DFT results

1. orthorhombic MnCoSi, neutral Mn vacancy, Mn-rich limit: DFT-r2SCAN unrelaxed defect formation energy 2.55 eV
2. chalcopyrite ZnSnN$_{2}$, neutral Sn vacancy, Sn-rich limit: DFT-r2SCAN unrelaxed defect formation energy 7.80 eV
3. kiddcreekite Cu$_{6}$SnWS$_{8}$, neutral Sn vacancy, Sn-rich limit: DFT-r2SCAN unrelaxed defect formation energy 4.40 eV
4. Y$_{2}$C electride (R$\bar{3}$m), neutral C vacancy, C-rich limit: r2SCAN+rVV10 unrelaxed defect formation energy 2.00 eV, net magnetic moment change Δμ -0.1 μ_B
5. NaPrTiO$_{4}$ (P4/nmm), neutral Pr vacancy, Pr-rich limit: DFT-r2SCAN unrelaxed defect formation energy 14.54 eV
6. La$_{3}$Pt$_{2}$Zn$_{2}$Ge$_{4}$ (Immm), neutral Ge vacancy, 4j site at (0.5, 0, 0.19), Ge-rich conditions: DFT-r2SCAN unrelaxed defect formation energy 2.50 eV
7. Cu$_{3}$Ga$_{2}$(SeO$_{3}$)$_{6}$ (P2$_{1}$/c), neutral Ga vacancy, Ga-rich limit: DFT-r2SCAN unrelaxed defect formation energy 10.66 eV
8. Mo3Al2C (P4132), neutral Mo vacancy, Mo-rich: DFT-r2SCAN unrelaxed defect formation energy 2.29 eV